Simulation summary

Q: What does rev-vdW-DF2 give for the reaction Ir(CH2CHCH2)3* → Ir(CH2CHCH2)2* + CH2CHCH2* on Ir(111) precovered with 5.0 O per nm² (1.61 nm² cell) (remark: DFT didn't follow the whole path)?
A: The dTS(Ir-C), breaking bond is 2.61 Å, the absolute value of the transition-state imaginary frequency, frozen slab is 45 cm^-1, the q_ads(TS), net Bader charge is 0.59 e and the ZPE difference between transition state and initial state is 0.02 eV.